Simulation summary

r2SCAN predicts that Ni4WP16 in #15 has a nearest neighbours (P–P) of 2.19 Å, a nearest neighbours (Ni–P) of 2.21 Å and a nearest neighbours (W–P) of 2.47 Å. r²SCAN+U gives FeSr2F6 in #14 a bulk modulus of 45 GPa. r²SCAN+U predicts that PdVF6 in P-1 has an electrons per atom (filled shells, Pd 4d) of 8.2, a band centre from the valence band top (filled shells, Pd 4d) of -1.95 eV, an electrons per atom (filled shells, V 3d) of 2.7, a band centre from the valence band top (filled shells, V 3d) of -4.05 eV, an electrons per atom (filled shells, F 2p) of 5.5 and a band centre from the valence band top (filled shells, F 2p) of -4.33 eV. r²SCAN + SOC gives MgPTe3 in #12 a r2SCAN gap with the coupling of 1.04 eV. r²SCAN+rVV10 predicts that Ra2OCl2 in Ibam has a distance to the next valence band of 0.00 eV. r2SCAN gives AgLi2Ge in #166 a wavelength (dip in reflectance) of 460 nm and a reflectance (dip in reflectance) of 26 %. r2SCAN gives RuFeV14 in #123 a states at the Fermi level of 1.21 per eV per atom. r2SCAN gives Ti5Si3O in P63/mcm a mean Bader basin volume (Ti) of 10.0 Å³, a mean Bader basin volume (Si) of 20.5 Å³ and a mean Bader basin volume (O) of 10.0 Å³. r2SCAN predicts that RhNiBaP2 in #119 has a colour CIELAB (L*) of 63, a colour CIELAB (a*) of 7, a colour CIELAB (b*) of -3 and a colour CIELAB (C*) of 7. r2SCAN gives Au2SrP in #119 a permittivity at 633 nm (ε1) of 9.3 and a permittivity at 633 nm (ε2) of 4.6. r2SCAN gives MoSnHfO6 in #102 an electron density of states mass of 17 m_e, an effective density of conduction states at 300 K of 1.8e+21 per cm³, a distance to the next conduction band of its spin of 0.00 eV, a hole mass of 10 m_e, a hole density of states mass of 13 m_e and an effective density of valence states at 300 K of 1.2e+21 per cm³. r2SCAN gives CoYH4 in #63 a mean electron mass of 1.30 m_e.